BiPb (space group R-3m, rhombohedral) by LDA -> mean Fermi velocity ⟨v_F⟩ 13.59 10⁵ m/s
YPdCd (space group F-43m, cubic) by LDA -> mean Fermi velocity ⟨v_F⟩ 5.235 10⁵ m/s
Co2BeGa (space group Fm-3m, cubic) by GGA-PBEsol -> mean Fermi velocity ⟨v_F⟩ 4.134 10⁵ m/s, directionally averaged bare plasma frequency 5.368 eV, ρ_0λ averaged over transport directions 9.468 10⁻¹⁶ Ω m²
Fe3Co (space group Cmmm, orthorhombic), uniaxially strained by +1.5% along [001] by LDA -> mean Fermi velocity ⟨v_F⟩ 2.765 10⁵ m/s, spin polarization around the Fermi energy -6.37 %, maximum local spin moment 2.150 μB, elastic strain energy 1.687 meV atom⁻¹, uniaxial normal stress (compression negative) 3.972 GPa
Tl3Al (space group P-6m2, hexagonal) by PW91 -> mean Fermi velocity ⟨v_F⟩ 8.545 10⁵ m/s
PtSiCSn (space group R3m, rhombohedral), at the lattice parameters of PbSiCSn by rev-vdW-DF2 -> mean Fermi velocity ⟨v_F⟩ 5.946 10⁵ m/s
B2 RuAl (space group Pm-3m, cubic) by GGA-PBE (remark: doubtful) -> mean Fermi velocity ⟨v_F⟩ 5.492 10⁵ m/s
TaSi (space group P63/mmc), at 3 GPa by GGA-PBEsol (remark: doubtful) -> mean Fermi velocity ⟨v_F⟩ 3.924 10⁵ m/s